DFT results

InGa₂P₂As (#44), -2.4% [100] uniaxial strain
functional: DFT (PBEsol)
a: 3.884 angstrom
unit-cell parameter b: 3.999 angstrom
length of lattice vector c: 17.24 angstrom
density: 4.851 g/cm3
nearest-neighbor distance averaged over all atoms: 2.402 angstrom
minimum first-shell coordination distance d_min of Ga: 2.359 angstrom

ordered Ta₀.₅Nb₀.₅C (#174)
functional: r2SCAN meta-GGA
a: 5.312 angstrom
length of lattice vector c: 6.007 angstrom
density: 10.11 g/cm3
nearest-neighbor distance averaged over all atoms: 2.161 angstrom

Ga4PAs3 (Pmm2)
functional: DFT (PBEsol)
a: 3.962 angstrom
unit-cell parameter b: 7.932 angstrom
length of lattice vector c: 5.596 angstrom
density: 5.048 g/cm3
nearest-neighbor distance averaged over all atoms: 2.405 angstrom

InAl₂N₃ (#36), (001) in-plane biaxial strain of -2%
functional: r2SCAN meta-GGA
a: 9.565 angstrom
unit-cell parameter b: 5.499 angstrom
length of lattice vector c: 5.260 angstrom
density: 5.061 g/cm3
nearest-neighbor distance averaged over all atoms: 1.911 angstrom
minimum first-shell coordination distance d_min of N: 1.864 angstrom

MoBr3 (P63/mcm)
functional: PBE+D3(BJ)
a: 6.585 angstrom
length of lattice vector c: 5.963 angstrom
density: 4.979 g/cm3
nearest-neighbor distance averaged over all atoms: 2.583 angstrom
minimum first-shell coordination distance d_min of Mo: 2.583 angstrom
largest Mo–ligand distance in the first coordination shell: 2.583 angstrom
lab value: density 4.89 g/cm³ (hexagonal, 298 K)

Hf₂Zr₃CN₄ (#107), -1% [110] uniaxial strain
functional: DFT (PBE)
a: 3.232 angstrom
length of lattice vector c: 23.08 angstrom
density: 9.625 g/cm3
nearest-neighbor distance averaged over all atoms: 2.268 angstrom
minimum first-shell coordination distance d_min of Zr: 2.272 angstrom
largest Zr–ligand distance in the first coordination shell: 2.362 angstrom

Zr₆CN₃ (#146), +1.5% [0001] uniaxial strain
functional: r2SCAN meta-GGA
a: 5.655 angstrom
length of lattice vector c: 16.07 angstrom
density: 6.732 g/cm3
nearest-neighbor distance averaged over all atoms: 2.283 angstrom
minimum first-shell coordination distance d_min of C: 2.295 angstrom
largest C–ligand distance in the first coordination shell: 2.331 angstrom

Mg₇SeTe₆ (#166), (0001) in-plane biaxial strain of -1.2%
functional: DFT (PBE)
a: 4.129 angstrom
length of lattice vector c: 72.13 angstrom
density: 4.747 g/cm3
nearest-neighbor distance averaged over all atoms: 2.930 angstrom
minimum first-shell coordination distance d_min of Se: 2.835 angstrom
largest Se–ligand distance in the first coordination shell: 2.835 angstrom

CrTi₂TaC₄ (#65), +2% [001] uniaxial strain
functional: DFT (PBE)
a: 6.050 angstrom
unit-cell parameter b: 8.607 angstrom
length of lattice vector c: 3.134 angstrom
density: 7.665 g/cm3
nearest-neighbor distance averaged over all atoms: 2.142 angstrom
minimum first-shell coordination distance d_min of Cr: 2.119 angstrom

Li₄AuCuSb₂ (#160), (0001) in-plane biaxial strain of +1%
functional: DFT (PBEsol)
a: 4.558 angstrom
length of lattice vector c: 22.02 angstrom
density: 6.688 g/cm3
nearest-neighbor distance averaged over all atoms: 2.724 angstrom
minimum first-shell coordination distance d_min of Li: 2.697 angstrom
largest Li–ligand distance in the first coordination shell: 3.268 angstrom

Zr₃WRu₂Si₃ (#38), (001) in-plane biaxial strain of +3%
functional: DFT (PBE)
a: 3.641 angstrom
unit-cell parameter b: 12.24 angstrom
length of lattice vector c: 6.820 angstrom
density: 8.127 g/cm3
nearest-neighbor distance averaged over all atoms: 2.613 angstrom
minimum first-shell coordination distance d_min of Ru: 2.493 angstrom

MnFePdNi₅ (#71), (010) in-plane biaxial strain of +2.4%
functional: DFT (PBEsol)
a: 5.179 angstrom
unit-cell parameter b: 4.986 angstrom
length of lattice vector c: 7.270 angstrom
density: 9.034 g/cm3
nearest-neighbor distance averaged over all atoms: 2.493 angstrom
minimum first-shell coordination distance d_min of Ni: 2.493 angstrom

Cd2ZnCl6 (P-3m1)
functional: PBE+D3(BJ)
a: 3.748 angstrom
length of lattice vector c: 17.64 angstrom
density: 3.892 g/cm3
nearest-neighbor distance averaged over all atoms: 2.598 angstrom

Y2TaNbO8 (C2)
functional: DFT (PBE)
a: 7.046 angstrom
unit-cell parameter b: 11.05 angstrom
length of lattice vector c: 5.094 angstrom
density: 6.432 g/cm3
nearest-neighbor distance averaged over all atoms: 1.964 angstrom
β angle of the conventional unit cell: 131.0 degrees

PbCdTe₂ (#12), (001) in-plane biaxial strain of -0.5%
functional: DFT (PBE)
a: 14.73 angstrom
unit-cell parameter b: 4.463 angstrom
length of lattice vector c: 7.775 angstrom
density: 7.574 g/cm3
nearest-neighbor distance averaged over all atoms: 3.111 angstrom
minimum first-shell coordination distance d_min of Cd: 3.056 angstrom

PdNiSi (#189), +4.5% [0001] uniaxial strain
functional: DFT (PBEsol)
a: 5.981 angstrom
length of lattice vector c: 3.600 angstrom
density: 8.630 g/cm3
nearest-neighbor distance averaged over all atoms: 2.335 angstrom
minimum first-shell coordination distance d_min of Pd: 2.419 angstrom
largest Pd–ligand distance in the first coordination shell: 2.777 angstrom

ordered Ge₁.₅Si₁.₅N₄ (#146), -0.75% [0001] uniaxial strain
functional: DFT (PBE)
a: 9.454 angstrom
length of lattice vector c: 5.753 angstrom
density: 4.634 g/cm3
nearest-neighbor distance averaged over all atoms: 1.773 angstrom
minimum first-shell coordination distance d_min of Si: 1.738 angstrom
largest Si–ligand distance in the first coordination shell: 1.800 angstrom

Co₂NiCu (#25), (001) in-plane biaxial strain of -3.6%
functional: DFT (PBEsol)
a: 2.372 angstrom
unit-cell parameter b: 3.913 angstrom
length of lattice vector c: 4.407 angstrom
density: 9.746 g/cm3
nearest-neighbor distance averaged over all atoms: 2.372 angstrom
minimum first-shell coordination distance d_min of Ni: 2.372 angstrom

ordered ZnS₀.₅Se₀.₅ (#156), (0001) in-plane biaxial strain of +1.2%
functional: DFT (PBEsol)
a: 3.932 angstrom
length of lattice vector c: 18.94 angstrom
density: 4.748 g/cm3
nearest-neighbor distance averaged over all atoms: 2.366 angstrom
minimum first-shell coordination distance d_min of Zn: 2.320 angstrom
largest Zn–ligand distance in the first coordination shell: 2.452 angstrom

t-HfO₂, (001) in-plane biaxial strain of +0.5%
functional: DFT (PBEsol)
a: 3.570 angstrom
length of lattice vector c: 5.121 angstrom
density: 10.71 g/cm3
nearest-neighbor distance averaged over all atoms: 2.062 angstrom
minimum first-shell coordination distance d_min of Hf: 2.062 angstrom
largest Hf–ligand distance in the first coordination shell: 2.062 angstrom
lab value: unstrained HfO2 (phase not stated): density 10.108 g/cm³ (X-ray diffraction)

NbW3S8 (P-6m2), +2.4% biaxial strain in the (0001) plane
functional: PBE+D3(BJ)
a: 3.264 angstrom
length of lattice vector c: 23.93 angstrom
density: 6.774 g/cm3
nearest-neighbor distance averaged over all atoms: 2.438 angstrom
minimum first-shell coordination distance d_min of Nb: 2.457 angstrom
largest Nb–ligand distance in the first coordination shell: 2.457 angstrom

SnGeSi₅C₅ (#8), (001) in-plane biaxial strain of -2%
functional: r2SCAN meta-GGA
a: 16.37 angstrom
unit-cell parameter b: 2.911 angstrom
length of lattice vector c: 10.19 angstrom
density: 3.328 g/cm3
nearest-neighbor distance averaged over all atoms: 1.846 angstrom
minimum first-shell coordination distance d_min of Si: 1.730 angstrom

Sr₂Ni₂Si₃ (#63)
functional: DFT (PBE)
a: 4.473 angstrom
unit-cell parameter b: 17.65 angstrom
length of lattice vector c: 6.762 angstrom

WMo₂Si₆ (#21), (010) in-plane biaxial strain of +0.5%
functional: DFT (PBEsol)
a: 4.602 angstrom
unit-cell parameter b: 7.906 angstrom
length of lattice vector c: 6.614 angstrom
density: 7.511 g/cm3
nearest-neighbor distance averaged over all atoms: 2.562 angstrom
minimum first-shell coordination distance d_min of Si: 2.552 angstrom